Simulation summary

| compound | space group | functional | remark | result |
|---|---|---|---|---|
| monoclinic PSe2 | C2/m, #12 | r2SCAN+rVV10 | has imaginary modes | softest phonon mode frequency (negative if unstable) -164 cm-1; largest phonon frequency in the Brillouin zone 410 cm-1 |
| monoclinic AgZrGe2O7 | C2, #5 | r²SCAN | has imaginary modes | softest phonon mode frequency (negative if unstable) -27 cm-1; largest phonon frequency in the Brillouin zone 933 cm-1; frequency of the highest longitudinal optical (LO) mode at the Γ point 931 cm-1 |
| hexagonal La5Ge3 | P63/mcm, #193 | r²SCAN | has imaginary modes | softest phonon mode frequency (negative if unstable) -37 cm-1; largest phonon frequency in the Brillouin zone 155 cm-1 |
| monoclinic Ba7Ir6O19 | C2/m, #12 | r²SCAN | has imaginary modes | softest phonon mode frequency (negative if unstable) -90 cm-1 |
| orthorhombic MnInZrSe3 | Cmcm, #63 | r²SCAN | has imaginary modes | softest phonon mode frequency (negative if unstable) -12 cm-1; largest phonon frequency in the Brillouin zone 260 cm-1 |
| orthorhombic ordered Sn0.5Ge0.5Te | Pnma, #62 | r2SCAN+rVV10 | has imaginary modes | softest phonon mode frequency (negative if unstable) -15 cm-1; largest phonon frequency in the Brillouin zone 186 cm-1 |
| orthorhombic AlVF5 | Immm, #71 | r2SCAN+U | has imaginary modes | softest phonon mode frequency (negative if unstable) -53 cm-1; largest phonon frequency in the Brillouin zone 808 cm-1; frequency of the highest longitudinal optical (LO) mode at the Γ point 808 cm-1 |
| tetragonal Cr4WF12 | I4/mmm, #139 | r2SCAN+U | has imaginary modes | softest phonon mode frequency (negative if unstable) -218 cm-1; largest phonon frequency in the Brillouin zone 650 cm-1; frequency of the highest longitudinal optical (LO) mode at the Γ point 650 cm-1 |